First-principles data

Cs$_{5}$GdS$_{4}$ in P$\bar{4}$2c was studied in DFT-PBE, where its largest local moment equals 6.90 μB, its μ_0M_s equals 0.18 T and its ferromagnetic stabilization energy relative to the lowest competing magnetic order equals 0.0 meV per magnetic atom.
Within DFT-PBE, Co$_{2}$Pd$_{2}$Au in C2/m is found to have a largest local moment of 1.98 μB, a μ_0M_s of 0.70 T, an absolute spin polarisation at the Fermi level of 65 % and a ferromagnetic stabilization energy relative to the lowest competing magnetic order of 85 meV per magnetic atom.